* Y4Ge2N(0 0 1) in No. 139: DFT-r2SCAN surface energy 0.87 J/m²
* realgar (As4S4) in P21/c: a thermal average over PBEsol's bands (fitted to HSE06's) holes' conductivity mass on HSE06's bands 1.324 mₑ
* BaSi7P10 in No. 1: a thermal average over PBEsol's bands (fitted to HSE06's, with spin-orbit coupling) holes' conductivity mass on HSE06's bands 1.273 mₑ
* ordered AlSb0.125As0.875(1 1 0) in No. 216: DFT-r2SCAN surface energy 0.80 J/m²
* YMo2SbO9 in C2/c: r²SCAN+rVV10 net magnetic moment 0.00 μB per atom
* Zn3MoN4 in Pmn21: DFT-r2SCAN lattice thermal conductivity along a at 300 K by the Boltzmann equation in r2SCAN 30.37 W/(m K), lattice thermal conductivity along b at 300 K by the Boltzmann equation in r2SCAN 28.99 W/(m K), lattice thermal conductivity along c at 300 K by the Boltzmann equation in r2SCAN 35.11 W/(m K), free path beyond which half of the heat is carried at 300 K by the Boltzmann equation in r2SCAN 221.2 nm, mean lattice thermal conductivity with one isotope of each element at 300 K by the Boltzmann equation in r2SCAN 33.86 W/(m K), share of the heat-carrying phonons' scattering that is by four-phonon collisions at 300 K by the Boltzmann equation in r2SCAN 6.6 %
* Li2Ni12Si7 in No. 174: DFT-r2SCAN ratio of the second-greatest to the greatest of the three principal plasma energies 0.83, share of sunlight that a flat surface absorbs 40 %, transmittance of daylight through a film 10 nm thick 23 %, plasmonic quality −ε1/ε2 at 633 nm 0.12, reflectance at 633 nm 58 %, contrast of the reflectance between polarisations at 633 nm 1 points
* AgAlTe2 in No. 122: r²SCAN+rVV10 net magnetic moment 0.00 μB per atom
* layered hexagonal MgMoN2: a model fitted to full electron-phonon transport (PBEsol, on bands fitted to HSE06's) best power factor with holes, as a mean over directions, by a model fitted to full matrix elements 19 μW/(cm K²)
* Na4PbSi2Se6 in No. 5: r²SCAN+rVV10 volume 24.7 Å³ per atom
* NiIr3Si2 in P21/m, (100) surface, no spin: DFT-r2SCAN work function 4.86 eV
* InV2O5 in No. 63: DFT-r2SCAN contrast of the reflectance between polarisations at 633 nm 10 points, mean ε2 of the transitions between bands from 800 to 2500 nm 2.4, mean absorption of a small sphere in water from 700 to 1350 nm 7.9 μm² per μm³, mean absorption of a small sphere in water from 400 to 700 nm 2.7 μm² per μm³
* Th3SnC in No. 63: DFT-r2SCAN phonon-limited resistivity at 300 K along the best direction in r2SCAN 36.60 μΩ cm
* Sc2TaC2 in No. 164, spin-orbit: if heavy: the Boltzmann equation for a metal (r²SCAN, scaled by Ziman's formula, with PBEsol's spin-orbit correction) phonon-limited resistivity at 77 K by Ziman's formula 1.67 μΩ cm
* Sc6Sb5S in No. 12: DFT-r2SCAN density 5.22 g/cm³, energy above competing phases 35 meV/atom, cohesive energy 4.58 eV/atom, states at Fermi level 0.23 per eV per atom
* orthorhombic perovskite SrNbO3: DFT-r2SCAN width of the clear window above the lowest plasmon 2.72 eV, width of the hyperbolic range of photon energy 0.00 eV, chroma C* 87, lightness L* 62, redness a* 50, yellowness b* 71